{"formula": "aqueous Si-O scission with OH⁻ as the etching species (SiF₃-OSiH₃ cluster for SiO₂)", "case": "microsolvated by 6 extra waters, 1 mol/L etchant, associative route", "xc": "PBE0-D3(BJ)/SMD//B3LYP-D4", "remark": "this method missed its lab check; no saddle was found, so a constrained structure stands in for it", "free energy of TS1 (Si–O formation with H transfer) relative to the isolated reactants at 25 °C [kJ mol⁻¹]": 32.7}
{"formula": "SiH(GeH₃)(OH)-H + H₂O₂ reaction (aqueous Si-H oxidation, cluster model of SiGe)", "case": "3 extra explicit H2O, [etchant] = 1 M, multistep oxidation pathway", "xc": "ωB97M-V/C-PCM//B3LYP-D4", "remark": "this method missed its lab check; in ωB97M-V/SMD it lies below a neighboring minimum, so is no barrier from that side", "relative Gibbs free energy of TS1 (Si-O bond forming and 2 H transfers, 25 °C, separated reactants set to zero) [kJ mol⁻¹]": 83.3}
{"formula": "Si–O bond cleavage in Si(OSiH₃)₃-OSiH₃ (a cluster model of SiO₂) by H₃PO₄ in aqueous solution", "case": "microsolvated by 3 extra waters, 1 mol/L etchant, associative route", "xc": "r²SCAN-D4/SMD//B3LYP-D4", "remark": "this method missed its lab check", "Gibbs free energy of the first transition state (Si-O bond formation) relative to the separated reactants at 25 °C [kJ mol⁻¹]": 61.0, "free energy of intermediate 1 (adduct) at 25 °C with respect to the separated reactants [kJ mol⁻¹]": 51.8}
{"formula": "the aqueous oxidation of the Ge-Si bond of Ge(SiH3)F2-SiH3 (a cluster model of SiGe) by HO2⁻", "case": "3 further explicit waters, etchant at 1 mol/L, multistep oxidation", "xc": "ωB97M-V/SMD//B3LYP-D4", "remark": "this method missed its lab check; no saddle was found, so a constrained structure stands in for it", "Gibbs free energy of the first transition state (Ge-O bond formation) relative to the separated reactants at 25 °C [kJ mol⁻¹]": 11.5, "TS3 free energy vs. free reactants (Ge-Si bond rupture, 25 °C) [kJ mol⁻¹]": -4.0}